Simulation summary

Calculations on YFeB [P4/nmm] (+3% biaxial strain in the (001) plane) with DFT (PBEsol) yield a unit cell dimension a of 3.631 Å, a c lattice constant of 7.298 Å, a theoretical density of 5.369 g/cc, an average nearest-neighbor distance of 2.279 Å and an out-of-plane strain normal to (001) of -2.851 %.

With r2SCAN meta-GGA, we obtain for MgHfBi [P4/nmm] a unit cell dimension a of 4.348 Å, a c lattice constant of 7.548 Å, a theoretical density of 9.582 g/cc and an average nearest-neighbor distance of 3.018 Å.

With r²SCAN+rVV10, we obtain for Pb₂CaB₆O₁₂ [R3̄] (-2.25% (0001) biaxial strain) a unit cell dimension a of 6.896 Å, a c lattice constant of 17.29 Å, a theoretical density of 4.977 g/cc, an average nearest-neighbor distance of 1.507 Å, a shortest B–neighbor distance in the first coordination shell of 1.326 Å and a d_max from B to its first coordination shell of 1.396 Å.

With r2SCAN meta-GGA, we obtain for NiAuPd₃In [P6̄m2] a unit cell dimension a of 4.493 Å, a c lattice constant of 5.381 Å, a theoretical density of 12.18 g/cc and an average nearest-neighbor distance of 2.620 Å.

Calculations on In₂ZrI₆ [P3̄1m] (under 3 GPa pressure) with r²SCAN+rVV10 yield a unit cell dimension a of 7.701 Å, a c lattice constant of 6.277 Å, a theoretical density of 5.574 g/cc, an average nearest-neighbor distance of 2.927 Å and an avg. 1NN shell distance (I site) of 2.856 Å.

Calculations on C₈H₉NSe [P1̄] (under 1.5 GPa pressure) with r²SCAN+D3(BJ) (remark: doubtful: two programs disagree under rVV10) yield a unit cell dimension a of 6.085 Å.

With r2SCAN meta-GGA, we obtain for La₂PtAs₂ [P6₃/mmc] (+1.5% (0001) biaxial strain) a unit cell dimension a of 4.441 Å, a c lattice constant of 15.14 Å, a theoretical density of 7.997 g/cc, an average nearest-neighbor distance of 2.901 Å, a shortest La–neighbor distance in the first coordination shell of 3.126 Å and a d_max from La to its first coordination shell of 3.250 Å.

Calculations on MgCoNi₃O₈ [R3̄m] (+3% (112̄0) biaxial strain) with r2SCAN meta-GGA yield a unit cell dimension a of 5.678 Å, a c lattice constant of 14.96 Å, a theoretical density of 4.722 g/cc, an average nearest-neighbor distance of 1.898 Å, a shortest Mg–neighbor distance in the first coordination shell of 2.165 Å and a d_max from Mg to its first coordination shell of 2.211 Å.